First-principles data

Q: What does HSE06 (VASP, on relaxed structures) give for Si hopping along O-Si⁴⁺-O in amorphous SiO2, model E (around 32: Si-O-Si 120° and 133°)?
A: The reaction energy of the hop is 0.620 eV and the migration barrier is 2.02 eV.

Q: What does BEEF-vdW (Quantum ESPRESSO, free layers: 2, layers: 4) give for O2 on Ir(111), with oxygen at 3/8 ML, beside the pair?
A: The O2 dissociation barrier is 0.25 eV, the E_ads(O2, dissociative) is -1.59 eV and the electron work function prior to the arrival of O2 is 6.19 eV.

Task: estimate the the mean of r2SCAN and BEEF-vdW result for oxygen on a monolayer of Ni on Cu on Ni(111) at +3.5% strain.
Answer: O adsorption energy at 1/4 ML coverage -2.75 eV, adsorption energy of oxygen on increasing the coverage from 1/4 to 1/2 ML -1.84 eV, adsorption energy E_ads of the O added between 1/2 and 1 ML -0.3 eV, vertical vibrational frequency of oxygen at a coverage of 1/4 monolayer 472 cm-1 and swap energy of the two topmost layers of the oxygen-covered surface 0.39 eV per atom

Q: What does PET-MAD (a learned potential) give for the O–Si⁴⁺–O migration pathway of C around site 31 at the SiO2/Si(001) interface (model A, Si–O–Si = 161° and 148°, strain ε = +2.0%)?
A: The reaction energy of the hop is -0.608 eV and the migration barrier is 1.70 eV.

Q: What does r2SCAN give for a (10-13) grain boundary in ruthenium with sulfur replacing the host atoms at both the open site and the compact site?
A: The average segregation energy per defect is -1.50 eV, the grain boundary excess energy is -1.36 J m⁻², the grain boundary expansion is 1.11 Å and the area-specific resistance is 0.7207 fΩ m².

Task: estimate the PET-MAD (a learned potential) result for a Σ5(310) grain boundary in Ir with B in hole 1.
Answer: average segregation energy per defect -1.74 eV, grain boundary excess energy 0.354 J m⁻² and grain boundary expansion 0.570 Å

Q: What does PET-MAD (a learned potential) give for a Σ3 twist (110) grain boundary in Rh, second form?
A: The grain boundary excess energy is 1.39 J m⁻² and the grain boundary expansion is 0.219 Å.

Q: What does r2SCAN (VASP, relaxed, force limit: 0.01) give for silicon contacted by amorphous Zr0.50Si0.50 (sample 3) with Ga in place of Si at site 1 of plane 3 (4 neighboring Si atoms)?
A: The energy of segregation from the bulk is -0.545 eV, the change in electron Schottky barrier height is 0.498 eV and the dopant-induced volume change is -0.414 Å^3.

Task: estimate the PET-MAD (a learned potential) result for the C-segregated Σ11(113) GB of Cu (2× cell, interstitial position 1).
Answer: average segregation energy per defect -0.676 eV, grain boundary excess energy -0.165 J m⁻² and grain boundary expansion 0.264 Å

Q: What does r2SCAN (VASP, relaxed) give for silicon contacted by amorphous Ti0.50Si0.50 (sample 14) with Al in place of Si at site 1 of plane 2 (4 neighboring Si atoms)?
A: The energy of segregation from the bulk is -0.984 eV, the change in electron Schottky barrier height is 0.152 eV and the dopant-induced volume change is -2.62 Å^3.

Q: What does PET-MAD (a learned potential) give for a Σ7 twist (111) grain boundary in Cu, second form, with S in hole 3 and its tight atom taken out?
A: The average segregation energy per defect is -0.502 eV, the grain boundary excess energy is 0.732 J m⁻² and the grain boundary expansion is 0.681 Å.

Task: estimate the PET-MAD (a learned potential) result for bismuth migrating along the Si(0)-Si(III)-O linkage at the +4.0% strained interface between (001) silicon and SiO2 (model B, entry 5, 2.34 Å Si-Si bond, 137° Si-O-Si angle).
Answer: formation energy E_f relative to the atom in bulk crystalline Si 0.408 eV and migration barrier 0.89 eV

Q: What does r2SCAN (VASP) give for oxygen on Ni(111)?
A: The O adsorption energy at 1/4 ML coverage is -2.42 eV, the adsorption energy of oxygen on increasing the coverage from 1/4 to 1/2 ML is -1.62 eV, the adsorption energy E_ads of the O added between 1/2 and 1 ML is 0.0875 eV, the work-function change Δφ at 1/4 monolayer is 0.93 eV and the vertical vibrational frequency of oxygen at a coverage of 1/4 monolayer is 524 cm-1.

Q: What does r2SCAN (VASP, relaxed) give for the Si0.5Ge0.5/amorphous Ti0.50(Si,Ge)0.50 interface (sample 4) with P in place of Si at site 2 of layer 3 (neighboring atoms: 1 Ge and 3 Si)?
A: The energy of segregation from the bulk is -0.262 eV, the change in electron Schottky barrier height is -0.137 eV and the dopant-induced volume change is 8.33 Å^3.

Q: What does the mean of r2SCAN and BEEF-vdW give for oxygen on the (0001) face of beryllium subjected to -4.9% strain (remark: the structure didn't stay intact)?
A: The O adsorption energy at 1/4 ML coverage is -3.51 eV, the adsorption energy of oxygen on increasing the coverage from 1/4 to 1/2 ML is -2.71 eV, the adsorption energy E_ads of the O added between 1/2 and 1 ML is 0.495 eV, the vertical vibrational frequency of oxygen at a coverage of 1/4 monolayer is 553 cm-1 and the swap energy of the two topmost layers of the oxygen-covered surface is 0.00 eV per atom.

Task: estimate the PET-MAD (a learned potential) result for O/Pt(1 ML)/Ru(0001) (300 L O2 dosed at 600 K).
Answer: differential adsorption energy of atomic oxygen at the coverage reached -0.983 eV and average O adsorption energy -1.42 eV

Task: estimate the PET-MAD (a learned potential) result for a Σ13(320) grain boundary in Mo with O in hole 1 and O in hole 2.
Answer: average segregation energy per defect -2.10 eV, grain boundary excess energy -0.188 J m⁻² and grain boundary expansion 0.416 Å

Q: What does PET-MAD (a learned potential, unrelaxed) give for the indium atom replacing silicon at film site 1, with 2 titanium and 4 silicon neighbours, in wide sample 4 of an amorphous Ti0.50Si0.50 contact to silicon?
A: The energy of segregation from the bulk is 0.0773 eV.

Q: What does kinetic Monte Carlo on r2SCAN (our DFT code) give for O/Pt(1 ML)/Ir(111) (3 L O2 dosed at 350 K)?
A: The O_ads coverage is 0.00 ML.

Q: What does MP2 (Psi4, basis: jun-cc-pV(Q+d)Z) give for gas-phase F2(H3C)Si–OSiF3?
A: The dissociation energy of the Si–O bond is 6.870 eV and the ΔE for the reaction with a CF radical is -1.240 eV.

Task: estimate the PET-MAD (a learned potential, unrelaxed) result for interstitial Ga in the amorphous film of an a-Ti0.50Si0.50/Si contact (site 1, 3 Ti and 6 Si neighbors, sample 19).
Answer: energy of segregation from the bulk 1.96 eV

Task: estimate the HSE06 result for hydrogen diffusion via Si⁰-Si³⁺-O in Si(110)/SiO2 interface model H (entry 52, d(Si-Si) = 2.31 Å, ∠Si-O-Si = 146°) at a strain of +1.0% and a net charge of +1.
Answer: formation energy (references: atom in bulk crystalline Si, host with the same charge) -1.70 eV, reaction energy of the hop 0.224 eV and migration barrier 1.30 eV

Q: What does PET-MAD (a learned potential) give for a-SiO2 model B at a strain of +8.0% with B migrating along O-Si(IV)-O around site 112 (Si-O-Si = 145° and 138°)?
A: The reaction energy of the hop is -1.17 eV and the migration barrier is 3.95 eV.

Q: What does HSE06 + SOC give for the Si0.5Ge0.5/amorphous Ti0.33(Si,Ge)0.67 interface (sample 4) with Sb in place of Si at site 1 of layer 4 (neighboring atoms: 1 Ge and 3 Si)?
A: The energy of segregation from the bulk is -0.372 eV and the change in electron Schottky barrier height is -0.685 eV.